| Formula | Space group | System | Method | Remark | Result |
|---|---|---|---|---|---|
| gaseous BMe2(OAc) | - | name: (acetato)dimethylborane | binary-encounter-Bethe (BEB) theory on Hartree-Fock orbitals with an ωB97M-V threshold | not checked against measurements | total ionization cross section at an incident electron energy of 12 eV 0.146 Å²; total ionization cross section at an incident electron energy of 15 eV 0.885 Å²; total ionization cross section at an incident electron energy of 20 eV 3.62 Å²; total ionization cross section at an incident electron energy of 30 eV 8.31 Å²; total ionization cross section at an incident electron energy of 50 eV 12.7 Å²; total ionization cross section at an incident electron energy of 70 eV 13.9 Å² |
| TaSi2 | P6222 | dissolved Ru, rich limits set by the pure elements or spontaneous vacancies, ignoring other compounds | PBEsol on r2SCAN geometries | the same calculation in r2SCAN missed its lab check; this route is in doubt | activation energy for Ta-vacancy-mediated diffusion at equilibrium under Ta-rich conditions, referenced to the most stable site 8.83 eV; equilibrium Ea for Ta-vacancy-assisted diffusion from the ground-state site, Si-rich 7.08 eV |
| amorphous In-Ga-Zn oxide (In:Ga:Zn = 4:2:3) | - | Ga atom (with a share of the trapped electrons; neighbours O at 1.88, 1.93 and 1.94 Å; nearest metal Zn at 2.46 Å; 3.49 Å from the defect) at interstitial H (charge -1; as a hydroxyl; nearest metals In at 2.3 Å, In at 2.5 Å, Zn at 2.5 Å, In at 2.6 Å and In at 2.8 Å) | LAK on r2SCAN geometries | such values missed their lab check; a learned potential made the glass; metals trap two of the electrons, and in HSE06 such forms are almost never as stable as charge +1 | ⁷¹Ga QCC (C_Q) -29.6 MHz; asymmetry parameter η of the electric field gradient tensor 0.24 |
| InGaZnO4 in the amorphous state | - | Ga atom (bonded to 4 O; 2.24 Å from the defect) at an O vacancy holding one H (charge +1; as H on metal; the missing O was bonded to 2 Ga and 1 Zn; nearest metals Zn at 2.2 Å, Ga at 2.2 Å, Ga at 2.4 Å, Zn at 2.8 Å and Ga at 3.2 Å) | DFT (r2SCAN) | not checked against measurements; a learned potential made the glass; without the cell's charged background, about 0.2 eV higher per unit of positive charge; with the core hole its sign may differ | initial-state contribution to the Ga 1s binding energy shift from the average over Ga atoms in the defect-free film 0.41 eV; Ga 1s BE shift (initial state only, same atom, defective minus pristine) 0.52 eV |